Simulation summary

When Pd3Na2O4 (Immm) is calculated with r2SCAN meta-GGA, the rms vibrational amplitude of O in the a direction at 298 K is 0.074 angstrom, the root mean square displacement (RMSD) of O along the crystallographic b axis at 298 K is 0.073 angstrom and the root-mean-square displacement of oxygen along the c axis at 298 K is 0.100 angstrom. When MgSO4 (Pnma) is calculated with r2SCAN meta-GGA, the rms vibrational amplitude of Mg in the a direction at 298 K is 0.087 angstrom, the root mean square displacement (RMSD) of Mg along the crystallographic b axis at 298 K is 0.087 angstrom, the root-mean-square displacement of magnesium along the c axis at 298 K is 0.089 angstrom, the rms vibrational amplitude of S in the a direction at 298 K is 0.072 angstrom, the root mean square displacement (RMSD) of S along the crystallographic b axis at 298 K is 0.076 angstrom and the root-mean-square displacement of sulfur along the c axis at 298 K is 0.081 angstrom. We ran r2SCAN meta-GGA on VBa2N3 (Cmce) and found that its rms vibrational amplitude of Ba in the a direction at 298 K is 0.099 angstrom, its root mean square displacement (RMSD) of Ba along the crystallographic b axis at 298 K is 0.091 angstrom, its root-mean-square displacement of barium along the c axis at 298 K is 0.090 angstrom, its rms vibrational amplitude of V in the a direction at 298 K is 0.067 angstrom, its root mean square displacement (RMSD) of V along the crystallographic b axis at 298 K is 0.075 angstrom and its root-mean-square displacement of vanadium along the c axis at 298 K is 0.066 angstrom. We ran r2SCAN+U on Cs4CaNi3F12 (R-3m) and found that its root-mean-square displacement of fluorine along the c axis at 298 K is 0.115 angstrom and its rms displacement of F perpendicular to c at 298 K is 0.118 angstrom. We ran r2SCAN meta-GGA on LaCN2F (Cmcm) and found that its rms vibrational amplitude of La in the a direction at 298 K is 0.069 angstrom, its root mean square displacement (RMSD) of La along the crystallographic b axis at 298 K is 0.083 angstrom, its root-mean-square displacement of lanthanum along the c axis at 298 K is 0.074 angstrom, its rms vibrational amplitude of C in the a direction at 298 K is 0.090 angstrom, its root mean square displacement (RMSD) of C along the crystallographic b axis at 298 K is 0.078 angstrom and its root-mean-square displacement of carbon along the c axis at 298 K is 0.082 angstrom. We ran r2SCAN meta-GGA on AlB2-type zirconium diboride and found that its root-mean-square displacement of zirconium along the c axis at 298 K is 0.045 angstrom, its rms displacement of Zr perpendicular to c at 298 K is 0.043 angstrom, its root-mean-square displacement of boron along the c axis at 298 K is 0.062 angstrom and its rms displacement of B perpendicular to c at 298 K is 0.056 angstrom. When CsNa2Cl3·2H2O (C2/c) is calculated with r2SCAN meta-GGA, the rms vibrational amplitude of Cl in the a direction at 298 K is 0.152 angstrom, the root mean square displacement (RMSD) of Cl along the crystallographic b axis at 298 K is 0.153 angstrom and the root-mean-square displacement of chlorine along the c axis at 298 K is 0.168 angstrom. We ran r2SCAN meta-GGA on rutile zinc difluoride and found that its root-mean-square displacement of zinc along the c axis at 298 K is 0.077 angstrom, its rms displacement of Zn perpendicular to c at 298 K is 0.090 angstrom, its root-mean-square displacement of fluorine along the c axis at 298 K is 0.093 angstrom and its rms displacement of F perpendicular to c at 298 K is 0.113 angstrom. We ran r2SCAN meta-GGA on NbO5As (P4/n) and found that its root-mean-square displacement of niobium along the c axis at 298 K is 0.064 angstrom, its rms displacement of Nb perpendicular to c at 298 K is 0.065 angstrom, its root-mean-square displacement of arsenic along the c axis at 298 K is 0.079 angstrom, its rms displacement of As perpendicular to c at 298 K is 0.063 angstrom, its root-mean-square displacement of oxygen along the c axis at 298 K is 0.096 angstrom and its rms displacement of O perpendicular to c at 298 K is 0.092 angstrom. When CuBa2O2Br (R-3m) is calculated with r2SCAN+rVV10, the root-mean-square displacement of barium along the c axis at 298 K is 0.124 angstrom, the rms displacement of Ba perpendicular to c at 298 K is 0.106 angstrom, the root-mean-square displacement of copper along the c axis at 298 K is 0.109 angstrom, the rms displacement of Cu perpendicular to c at 298 K is 0.126 angstrom, the root-mean-square displacement of oxygen along the c axis at 298 K is 0.114 angstrom and the rms displacement of O perpendicular to c at 298 K is 0.127 angstrom. We ran r2SCAN meta-GGA on SrGa2Si2O8 (P21/c) and found that its rms vibrational amplitude of Si in the a direction at 298 K is 0.075 angstrom, its root mean square displacement (RMSD) of Si along the crystallographic b axis at 298 K is 0.073 angstrom, its root-mean-square displacement of silicon along the c axis at 298 K is 0.078 angstrom, its rms vibrational amplitude of O in the a direction at 298 K is 0.098 angstrom, its root mean square displacement (RMSD) of O along the crystallographic b axis at 298 K is 0.098 angstrom and its root-mean-square displacement of oxygen along the c axis at 298 K is 0.103 angstrom. We ran r2SCAN meta-GGA on 2H delafossite copper gallium oxide and found that its root-mean-square displacement of copper along the c axis at 298 K is 0.059 angstrom, its rms displacement of Cu perpendicular to c at 298 K is 0.112 angstrom, its root-mean-square displacement of gallium along the c axis at 298 K is 0.072 angstrom, its rms displacement of Ga perpendicular to c at 298 K is 0.058 angstrom, its root-mean-square displacement of oxygen along the c axis at 298 K is 0.063 angstrom and its rms displacement of O perpendicular to c at 298 K is 0.070 angstrom. We ran r2SCAN+rVV10 on Bi2Ba3 (P-3m1) and found that its root-mean-square displacement of barium along the c axis at 298 K is 0.151 angstrom, its rms displacement of Ba perpendicular to c at 298 K is 0.139 angstrom, its root-mean-square displacement of bismuth along the c axis at 298 K is 0.127 angstrom and its rms displacement of Bi perpendicular to c at 298 K is 0.124 angstrom. We ran r2SCAN+rVV10 on copper chromium selenophosphate (CuCrP2Se6) (C2) (remark: At 298 K the displacement of Cu is too large for harmonic theory to hold) and found that its rms vibrational amplitude of Cu in the a direction at 298 K is 0.424 angstrom, its root mean square displacement (RMSD) of Cu along the crystallographic b axis at 298 K is 0.347 angstrom, its root-mean-square displacement of copper along the c axis at 298 K is 0.450 angstrom, its rms vibrational amplitude of Cr in the a direction at 298 K is 0.088 angstrom, its root mean square displacement (RMSD) of Cr along the crystallographic b axis at 298 K is 0.088 angstrom and its root-mean-square displacement of chromium along the c axis at 298 K is 0.117 angstrom. When AlSbO4 (I41md) is calculated with r2SCAN meta-GGA, the root-mean-square displacement of aluminum along the c axis at 298 K is 0.051 angstrom, the rms displacement of Al perpendicular to c at 298 K is 0.061 angstrom, the root-mean-square displacement of antimony along the c axis at 298 K is 0.043 angstrom, the rms displacement of Sb perpendicular to c at 298 K is 0.049 angstrom, the root-mean-square displacement of oxygen along the c axis at 298 K is 0.057 angstrom and the rms displacement of O perpendicular to c at 298 K is 0.068 angstrom. We ran r2SCAN+rVV10 on AgKTe (P63/mmc) and found that its root-mean-square displacement of potassium along the c axis at 298 K is 0.136 angstrom, its rms displacement of K perpendicular to c at 298 K is 0.150 angstrom, its root-mean-square displacement of silver along the c axis at 298 K is 0.178 angstrom, its rms displacement of Ag perpendicular to c at 298 K is 0.125 angstrom, its root-mean-square displacement of tellurium along the c axis at 298 K is 0.167 angstrom and its rms displacement of Te perpendicular to c at 298 K is 0.106 angstrom. When Pr4O4Se3 (Amm2) is calculated with r2SCAN meta-GGA, the rms vibrational amplitude of Se in the a direction at 298 K is 0.122 angstrom, the root mean square displacement (RMSD) of Se along the crystallographic b axis at 298 K is 0.093 angstrom and the root-mean-square displacement of selenium along the c axis at 298 K is 0.091 angstrom. When Ru2Sb3P (Pm) is calculated with r2SCAN meta-GGA, the rms vibrational amplitude of Ru in the a direction at 298 K is 0.057 angstrom, the root mean square displacement (RMSD) of Ru along the crystallographic b axis at 298 K is 0.057 angstrom, the root-mean-square displacement of ruthenium along the c axis at 298 K is 0.057 angstrom, the rms vibrational amplitude of Sb in the a direction at 298 K is 0.062 angstrom, the root mean square displacement (RMSD) of Sb along the crystallographic b axis at 298 K is 0.065 angstrom and the root-mean-square displacement of antimony along the c axis at 298 K is 0.065 angstrom. We ran r2SCAN meta-GGA on scheelite-type silver pertechnetate and found that its root-mean-square displacement of silver along the c axis at 298 K is 0.132 angstrom, its rms displacement of Ag perpendicular to c at 298 K is 0.136 angstrom, its root-mean-square displacement of technetium along the c axis at 298 K is 0.122 angstrom, its rms displacement of Tc perpendicular to c at 298 K is 0.107 angstrom, its root-mean-square displacement of oxygen along the c axis at 298 K is 0.147 angstrom and its rms displacement of O perpendicular to c at 298 K is 0.133 angstrom. When SnHfS4 (P2/m) is calculated with r2SCAN+rVV10, the rms vibrational amplitude of S in the a direction at 298 K is 0.101 angstrom, the root mean square displacement (RMSD) of S along the crystallographic b axis at 298 K is 0.094 angstrom and the root-mean-square displacement of sulfur along the c axis at 298 K is 0.111 angstrom. When SnEuF7 (P21) is calculated with r2SCAN meta-GGA, the rms vibrational amplitude of F in the a direction at 298 K is 0.146 angstrom, the root mean square displacement (RMSD) of F along the crystallographic b axis at 298 K is 0.152 angstrom and the root-mean-square displacement of fluorine along the c axis at 298 K is 0.121 angstrom. When ordered CaSe0.8S0.2 (Immm) is calculated with r2SCAN+rVV10, the rms vibrational amplitude of S in the a direction at 298 K is 0.088 angstrom, the root mean square displacement (RMSD) of S along the crystallographic b axis at 298 K is 0.093 angstrom and the root-mean-square displacement of sulfur along the c axis at 298 K is 0.089 angstrom. When BeZnTe2 (Cm) is calculated with r2SCAN+rVV10, the rms vibrational amplitude of Zn in the a direction at 298 K is 0.113 angstrom, the root mean square displacement (RMSD) of Zn along the crystallographic b axis at 298 K is 0.117 angstrom, the root-mean-square displacement of zinc along the c axis at 298 K is 0.112 angstrom, the rms vibrational amplitude of Be in the a direction at 298 K is 0.109 angstrom, the root mean square displacement (RMSD) of Be along the crystallographic b axis at 298 K is 0.112 angstrom and the root-mean-square displacement of beryllium along the c axis at 298 K is 0.112 angstrom. We ran r2SCAN meta-GGA on CuSnF6 (C2/c) and found that its rms vibrational amplitude of Cu in the a direction at 298 K is 0.109 angstrom, its root mean square displacement (RMSD) of Cu along the crystallographic b axis at 298 K is 0.092 angstrom, its root-mean-square displacement of copper along the c axis at 298 K is 0.089 angstrom, its rms vibrational amplitude of Sn in the a direction at 298 K is 0.087 angstrom, its root mean square displacement (RMSD) of Sn along the crystallographic b axis at 298 K is 0.091 angstrom and its root-mean-square displacement of tin along the c axis at 298 K is 0.080 angstrom. We ran r2SCAN+U on PdNiY2O6 (P21/c) and found that its rms vibrational amplitude of Pd in the a direction at 298 K is 0.054 angstrom, its root mean square displacement (RMSD) of Pd along the crystallographic b axis at 298 K is 0.051 angstrom, its root-mean-square displacement of palladium along the c axis at 298 K is 0.053 angstrom, its rms vibrational amplitude of O in the a direction at 298 K is 0.077 angstrom, its root mean square displacement (RMSD) of O along the crystallographic b axis at 298 K is 0.074 angstrom and its root-mean-square displacement of oxygen along the c axis at 298 K is 0.079 angstrom. When WYO4 (C2) is calculated with r2SCAN+U, the rms vibrational amplitude of O in the a direction at 298 K is 0.077 angstrom, the root mean square displacement (RMSD) of O along the crystallographic b axis at 298 K is 0.076 angstrom and the root-mean-square displacement of oxygen along the c axis at 298 K is 0.078 angstrom. We ran r2SCAN meta-GGA on In2CuAgS4 (I-4) and found that its root-mean-square displacement of sulfur along the c axis at 298 K is 0.113 angstrom and its rms displacement of S perpendicular to c at 298 K is 0.111 angstrom. When Cr2CuSrO8 (P-1) is calculated with r2SCAN meta-GGA, the rms vibrational amplitude of Sr in the a direction at 298 K is 0.129 angstrom, the root mean square displacement (RMSD) of Sr along the crystallographic b axis at 298 K is 0.124 angstrom, the root-mean-square displacement of strontium along the c axis at 298 K is 0.156 angstrom, the rms vibrational amplitude of Cu in the a direction at 298 K is 0.092 angstrom, the root mean square displacement (RMSD) of Cu along the crystallographic b axis at 298 K is 0.082 angstrom and the root-mean-square displacement of copper along the c axis at 298 K is 0.105 angstrom. When NiNa3H5 (Cmcm) is calculated with r2SCAN meta-GGA, the rms vibrational amplitude of H in the a direction at 298 K is 0.213 angstrom, the root mean square displacement (RMSD) of H along the crystallographic b axis at 298 K is 0.253 angstrom and the root-mean-square displacement of hydrogen along the c axis at 298 K is 0.200 angstrom. We ran r2SCAN+U on V10SrO15 (Cmce) and found that its rms vibrational amplitude of Sr in the a direction at 298 K is 0.180 angstrom, its root mean square displacement (RMSD) of Sr along the crystallographic b axis at 298 K is 0.178 angstrom, its root-mean-square displacement of strontium along the c axis at 298 K is 0.168 angstrom, its rms vibrational amplitude of V in the a direction at 298 K is 0.060 angstrom, its root mean square displacement (RMSD) of V along the crystallographic b axis at 298 K is 0.060 angstrom and its root-mean-square displacement of vanadium along the c axis at 298 K is 0.059 angstrom. When Cu3Na2Ge4O12 (P-1) is calculated with r2SCAN meta-GGA, the rms vibrational amplitude of Ge in the a direction at 298 K is 0.075 angstrom, the root mean square displacement (RMSD) of Ge along the crystallographic b axis at 298 K is 0.086 angstrom, the root-mean-square displacement of germanium along the c axis at 298 K is 0.079 angstrom, the rms vibrational amplitude of O in the a direction at 298 K is 0.100 angstrom, the root mean square displacement (RMSD) of O along the crystallographic b axis at 298 K is 0.110 angstrom and the root-mean-square displacement of oxygen along the c axis at 298 K is 0.103 angstrom. When γ-sodium fluoroberyllate is calculated with r2SCAN meta-GGA, the rms vibrational amplitude of Na in the a direction at 298 K is 0.131 angstrom, the root mean square displacement (RMSD) of Na along the crystallographic b axis at 298 K is 0.118 angstrom, the root-mean-square displacement of sodium along the c axis at 298 K is 0.121 angstrom, the rms vibrational amplitude of Be in the a direction at 298 K is 0.111 angstrom, the root mean square displacement (RMSD) of Be along the crystallographic b axis at 298 K is 0.107 angstrom and the root-mean-square displacement of beryllium along the c axis at 298 K is 0.094 angstrom.